First-principles data

[LAK on r²SCAN geometries] amorphous indium gallium oxide with an atomic In:Ga ratio of 2:1, Ga atom (bonded to 5 O at 1.88 to 2.22 Å), defect-free, quenched sample 1 (remark: such values missed their lab check; a learned potential made the glass): quadrupole coupling C_Q of ⁷¹Ga = -22.6 MHz
[ωB97M-V/SMD//B3LYP-D4] Si–O bond cleavage in Si(OSiH3)2F-OSiH3 (a cluster model of SiO2) by HCl in aqueous solution, 3 further explicit waters, etchant at 1 mol/L, its parts already together, associative path (remark: this method missed its lab check; in ωB97M-V/SMD it lies below a neighboring minimum, so is no barrier from that side): Gibbs energy of the first transition state relative to the separated reactants (Si-Cl forms, 25 °C) = 73.4 kJ/mol
[PBEsol ΔSCF on r²SCAN geometries] Si2N2O [Cmc21], vacancy of O next to a vacancy of O, charge -2, atom: N with 3 Si at 1.70 to 1.76 Å, 2.7 Å from the defect (remark: such values missed their lab check): core-level N 1s binding-energy shift (relative to the perfect crystal) = -2.10 eV
[HSE06 on r²SCAN+rVV10 geometries] Gd-doped monoclinic ZrO2 (P21/c) with Gd on 6.25% of cation sites and charge-compensating vacancies on 1.56% of O sites, clamped to the polar phase's (001) plane at -3% biaxial strain, in its own lowest orientation, one quasi-random Zr30Gd2O63 cell (remark: not checked against measurements; the monoclinic phase is strongly distorted): energy relative to the polar Pca21 film = -31.1 meV per formula unit
[ωB97M-V//ωB97X-D3(BJ)] gas-phase reaction Mo(MeCp)(CO)(NO) + B(OH)(OSiH3)2 → MoH(OB(OSiH3)2)(MeCp)(CO)(NO), second reactant: a molecular model of boron's hydroxyl; surface modeled: silica: Eckart tunneling factor at the highest transition state (100 °C) = 1, Eckart tunneling factor at the highest transition state (200 °C) = 1, Eckart tunneling factor at the highest transition state (300 °C) = 1, Eckart tunneling factor at the highest transition state (400 °C) = 1
[HSE06-D3(BJ)//r²SCAN+rVV10] Si(100)-(2×1) passivated with one F per dimer atom (two per dimer), etch step F(g) → F (on its neighbour Si), with the surface's Si-Si parted (the first reaction of F• near the Si-Si back bond of (*Si)2SiF2; once the site has reacted with 1 F2), 1.18 nm² cell (remark: not checked against measurements): reaction energy (from the separated reactants to the product) = -2.91 eV
[detailed balance with unit sticking on optB88-vdW//rev-vdW-DF2] CO adsorbed on Si-terminated tetragonal MoSi2(112) (remark: the same calculation in rev-vdW-DF2 missed its lab check on binding energies): log10 of the desorption rate constant in s⁻¹ (200 °C) = 8.8, log10 of the desorption rate constant in s⁻¹ (300 °C) = 10.0, log10 of the desorption rate constant in s⁻¹ (400 °C) = 10.8
[r²SCAN+rVV10] bare (001) surface of monoclinic HfO2, C atom (bonded to 2 C and O) of intact adsorbed acetylacetone (enol), coverage 0.95 per nm² (remark: the surface is metastable, as it has a lower form; at best metastable, as a reacted form is lower; a bond of the surface opens): shortest bond length C-C = 1.34 Å, longest bond length C-C = 1.49 Å, bond length C-O = 1.36 Å, height above the adsorbate-free surface's top heavy atom = 1.8 Å
[r²SCAN] orthorhombic silicon carbodiimide nitride [Aea2], point defect Na_C (remark: this charge state isn't settled): distance from the Na atom to its nearest neighbour, N (charge 0) = 2.27 Å, displacement of the Na atom from the lattice site (charge 0) = 2.51 Å, distance from the Na atom to its nearest neighbour, N (charge -1) = 2.31 Å, displacement of the Na atom from the lattice site (charge -1) = 2.19 Å, distance from the Na atom to its nearest neighbour, N (charge -3) = 2.32 Å, displacement of the Na atom from the lattice site (charge -3) = 2.22 Å
[r²SCAN] non-crystalline In–Ga–Zn oxide with [In]:[Ga]:[Zn] = 1:1:4, In atom (bonded to 6 O; 3.07 Å from the defect) at interstitial H (charge +1; as a hydroxyl; nearest metals Zn at 2.4 Å, Zn at 2.4 Å, Zn at 2.5 Å, Zn at 2.7 Å and Zn at 2.8 Å) (remark: not checked against measurements; a learned potential made the glass; without the cell's charged background, about 0.2 eV higher per unit of positive charge; with the core hole its sign may differ): initial-state In 1s binding-energy shift (relative to its element's mean in the defect-free film) = 0.16 eV, initial-state In 1s binding-energy shift (relative to the same atom without the defect) = 0.23 eV
[r²SCAN] reduced-density amorphous InGaZnO4 (ρ = 5.24 g cm⁻³), O atom (bonded to 2 In and 2 Zn; 3.84 Å from the defect) at an O vacancy holding two H (charge +2; as one H on metal and a hydroxyl; the missing O was bonded to 2 Ga and 1 Zn; nearest metals Ga at 1.9 Å, Ga at 1.9 Å, Zn at 2.6 Å, In at 3.6 Å and Ga at 3.8 Å) (remark: not checked against measurements; a learned potential made the glass; without the cell's charged background, about 0.2 eV higher per unit of positive charge; with the core hole its sign may differ): initial-state O 1s binding-energy shift (relative to its element's mean in the defect-free film) = -0.23 eV, initial-state O 1s binding-energy shift (relative to the same atom without the defect) = -0.02 eV
[r²SCAN+rVV10] methyl-terminated amorphous SiO2 with residual OH (2.8 Si-CH3 and 1.4 OH per nm²), a model of SiOCH, reaction O-H* + Ru(EtCp)2 → O-Ru(EtCp)* + EtCpH (Ru(EtCp)2 = bis(ethylcyclopentadienyl)ruthenium) at a full inhibitor layer of pivalic acid (bound by tBuCOOH + OH* → C5H9O2* + H2O; 0.7 per nm²), 1.45 nm² cell (remark: one patch of a glass that a learned potential made; the slab may have a lower form): Bader charge of the reacting O atom at the transition state = -1.44 e, Bader charge of the reacting H atom at the transition state = 0.42 e, Bader charge of the reacting Ru atom at the transition state = 0.81 e, Bader charge of the reacting C atom at the transition state = -0.18 e
[r²SCAN-D4//ωB97X-D3(BJ)] gaseous GaCl(OiPr), name: chloro(isopropoxo)gallium (remark: not checked against measurements; the ion is at best metastable): adiabatic ionization energy = 7.52 eV
[scalar-relativistic r²SCAN] chromium–barium neutral-atom pair in isolation, lowest electronic state found: highest occupied orbital energy (0.3 Å apart) = -4.37 eV, highest occupied orbital energy (0.35 Å apart) = -5.50 eV, highest occupied orbital energy (0.4 Å apart) = -4.67 eV, highest occupied orbital energy (0.45 Å apart) = -5.56 eV, highest occupied orbital energy (0.5 Å apart) = -5.37 eV, highest occupied orbital energy (0.6 Å apart) = -4.96 eV
[transition-state theory on optB88-vdW//r²SCAN+rVV10] a-Al2O3 (7.2 OH/nm²), tricarbonyl(trimethylenemethane)ruthenium adsorbed on a full inhibitor layer of aniline (bound by aniline + OH* → C6H6N* + H2O; 4.5 per nm²), 1.11 nm² cell, gas at 10 Pa (remark: not checked against measurements; one patch of a glass that a learned potential made; the slab has a lower form; with estimated vibrations): log10 of the equilibrium fractional coverage by the intact molecule, ignoring reactions (250 °C) = -8.5
[PBE0-D3(BJ) on r²SCAN+rVV10 geometries] porous OSG (SiCOH) network of composition Si27C18O45H54 with three Si atoms for every two methyl groups, reaction Si-O + H2O → Si-OH + H-O of one molecule with one Si-O bond, lowest found in a search over such bonds (remark: the same calculation in r2SCAN+rVV10 missed its lab check on reaction energies; the glass is a bond-switching model): reaction energy (from the free gas and the empty glass, negative if favourable) = -0.33 eV